amorphous SiO2 of ordinary density, built by bond switching, one N2 molecule, at one cell's lowest site, centred 2.82 Å from the nearest atom of the undisturbed glass, closest contact N to O 2.89 Å, at rest by r2SCAN+rVV10 (remark: the glass is a bond-switching model) -> maximum guest harmonic frequency in the frozen-host approximation 2500 cm⁻¹, 2nd highest harmonic vibrational wavenumber of the guest in the rigid glass 150 cm⁻¹, guest harm. vib. freq. (3rd highest, glass fixed) 130 cm⁻¹, 4th highest harmonic normal-mode frequency of the gas species with the glass network fixed 110 cm⁻¹, 5th highest harmonic normal-mode frequency of the gas species with the glass network fixed 100 cm⁻¹, 6th highest harmonic normal-mode frequency of the gas species with the glass network fixed 60 cm⁻¹
organosilica glass (SiCOH) with Si:CH3 = 3:2 (model composition Si₂₇C₁₈O₄₅H₅₄), one Xe atom, at one cell's bottleneck, centred 1.54 Å from the nearest atom of the undisturbed glass, closest contact Xe to H 2.90 Å, at the transition state by r2SCAN+rVV10 (remark: the glass is a bond-switching model) -> maximum guest harmonic frequency in the frozen-host approximation 90 cm⁻¹, 2nd highest harmonic vibrational wavenumber of the guest in the rigid glass 60 cm⁻¹
hydrogenated amorphous silicon carbon nitride (SiCN:H) with 39 at.% H (model composition Si₃₆N₂₂C₂₈H₅₄), one Ne atom, at one cell's bottleneck, centred 2.17 Å from the nearest atom of the undisturbed glass, closest contact Ne to H 2.28 Å, at the transition state by r2SCAN+rVV10 (remark: the glass is a bond-switching model) -> maximum guest harmonic frequency in the frozen-host approximation 140 cm⁻¹, 2nd highest harmonic vibrational wavenumber of the guest in the rigid glass 100 cm⁻¹
B/P co-doped amorphous silica (3 B and 2 P per 14 Si, Si₂₈B₆P₄O₇₅ supercell), one CO2 molecule, at one cell's bottleneck, in a ring of 5 Si, 3 B, 1 P and 9 O atoms, centred 1.69 Å from the nearest atom of the undisturbed glass, closest contact C to O 2.37 Å, at the transition state by r2SCAN+rVV10 (remark: the glass is a bond-switching model) -> maximum guest harmonic frequency in the frozen-host approximation 2390 cm⁻¹, 2nd highest harmonic vibrational wavenumber of the guest in the rigid glass 1340 cm⁻¹, guest harm. vib. freq. (3rd highest, glass fixed) 640 cm⁻¹, 4th highest harmonic normal-mode frequency of the gas species with the glass network fixed 580 cm⁻¹, 5th highest harmonic normal-mode frequency of the gas species with the glass network fixed 260 cm⁻¹, 6th highest harmonic normal-mode frequency of the gas species with the glass network fixed 250 cm⁻¹
phosphorus-doped oxide (PSG) with 1 P per 8 Si (Si₃₂P₄O₇₄ cell), one NO molecule, at one cell's bottleneck, in a ring of 12 Si, 1 P and 13 O atoms, centred 2.22 Å from the nearest atom of the undisturbed glass, closest contact O to O 2.51 Å, at the transition state by r2SCAN+rVV10 (remark: the glass is a bond-switching model; the search can miss sites where the gas takes an electron or reacts) -> maximum guest harmonic frequency in the frozen-host approximation 1980 cm⁻¹, 2nd highest harmonic vibrational wavenumber of the guest in the rigid glass 280 cm⁻¹, guest harm. vib. freq. (3rd highest, glass fixed) 190 cm⁻¹, 4th highest harmonic normal-mode frequency of the gas species with the glass network fixed 160 cm⁻¹, 5th highest harmonic normal-mode frequency of the gas species with the glass network fixed 110 cm⁻¹
Si₃₀C₁₀O₅₅H₃₀ model of organosilicate glass (SiCOH) with a methyl-to-silicon ratio of 1:3, one CH4 molecule, at one cell's lowest site, centred 2.38 Å from the nearest atom of the undisturbed glass, closest contact H to H 2.27 Å, at rest by r2SCAN+rVV10 (remark: the glass is a bond-switching model) -> maximum guest harmonic frequency in the frozen-host approximation 3140 cm⁻¹, 2nd highest harmonic vibrational wavenumber of the guest in the rigid glass 3130 cm⁻¹, guest harm. vib. freq. (3rd highest, glass fixed) 3130 cm⁻¹, 4th highest harmonic normal-mode frequency of the gas species with the glass network fixed 3010 cm⁻¹, 5th highest harmonic normal-mode frequency of the gas species with the glass network fixed 1540 cm⁻¹, 6th highest harmonic normal-mode frequency of the gas species with the glass network fixed 1540 cm⁻¹
amorphous SiOCN with 11% H (modelled as Si40O40N18C10H14), one Ar atom, at one cell's lowest site, centred 2.83 Å from the nearest atom of the undisturbed glass, closest contact Ar to H 2.83 Å, at rest by r2SCAN+rVV10 (remark: the glass is a bond-switching model) -> maximum guest harmonic frequency in the frozen-host approximation 50 cm⁻¹, 2nd highest harmonic vibrational wavenumber of the guest in the rigid glass 40 cm⁻¹, guest harm. vib. freq. (3rd highest, glass fixed) 20 cm⁻¹
fluorine-doped silicate glass (SiOF) with 7 at% F (Si₃₆F₈O₆₈ supercell), one Ne atom, at one cell's bottleneck, in a ring of 11 Si and 11 O atoms, centred 2.17 Å from the nearest atom of the undisturbed glass, closest contact Ne to O 2.53 Å, at the transition state by r2SCAN+rVV10 (remark: the glass is a bond-switching model) -> maximum guest harmonic frequency in the frozen-host approximation 230 cm⁻¹, 2nd highest harmonic vibrational wavenumber of the guest in the rigid glass 110 cm⁻¹
Si₄O₅N₂ in non-crystalline form, one CO molecule, at one cell's bottleneck, in a ring of 6 Si, 1 N and 5 O atoms, centred 1.98 Å from the nearest atom of the undisturbed glass, closest contact C to O 2.39 Å, at the transition state by r2SCAN+rVV10 (remark: a learned potential made the glass; for the intact gas, which may also react with the glass) -> maximum guest harmonic frequency in the frozen-host approximation 2090 cm⁻¹, 2nd highest harmonic vibrational wavenumber of the guest in the rigid glass 390 cm⁻¹, guest harm. vib. freq. (3rd highest, glass fixed) 320 cm⁻¹, 4th highest harmonic normal-mode frequency of the gas species with the glass network fixed 260 cm⁻¹, 5th highest harmonic normal-mode frequency of the gas species with the glass network fixed 210 cm⁻¹
hydrogenated a-C containing 36 atom % H (C₉₆H₅₄ supercell), one N2 molecule, at one cell's bottleneck, in a ring of 26 C atoms, centred 1.4 Å from the nearest atom of the undisturbed glass, closest contact N to H 1.69 Å, at the transition state by r2SCAN+rVV10 (remark: the glass is a bond-switching model; for the intact gas, which may also react with the glass) -> maximum guest harmonic frequency in the frozen-host approximation 2390 cm⁻¹, 2nd highest harmonic vibrational wavenumber of the guest in the rigid glass 460 cm⁻¹, guest harm. vib. freq. (3rd highest, glass fixed) 380 cm⁻¹, 4th highest harmonic normal-mode frequency of the gas species with the glass network fixed 240 cm⁻¹, 5th highest harmonic normal-mode frequency of the gas species with the glass network fixed 200 cm⁻¹
SiBCN (amorphous, 8 at% H, model formula Si₂₈B₂₄N₅₄C₈H₁₀), one CH4 molecule, at one cell's bottleneck, in a ring of 8 Si, 3 B and 11 N atoms, centred 1.61 Å from the nearest atom of the undisturbed glass, closest contact H to H 1.89 Å, at the transition state by r2SCAN+rVV10 (remark: the glass is a bond-switching model; for the intact gas, which may also react with the glass) -> 13th highest harmonic normal-mode frequency of the gas species with the glass network fixed 360 cm⁻¹, 14th highest harmonic normal-mode frequency of the gas species with the glass network fixed 260 cm⁻¹
amorphous silicon oxycarbide with 9% C and no H (modelled as Si42C10O64), one Ar atom, at one cell's lowest site, centred 3.33 Å from the nearest atom of the undisturbed glass, closest contact Ar to O 3.33 Å, at rest by r2SCAN+rVV10 (remark: the glass is a bond-switching model) -> maximum guest harmonic frequency in the frozen-host approximation 70 cm⁻¹, 2nd highest harmonic vibrational wavenumber of the guest in the rigid glass 40 cm⁻¹, guest harm. vib. freq. (3rd highest, glass fixed) 30 cm⁻¹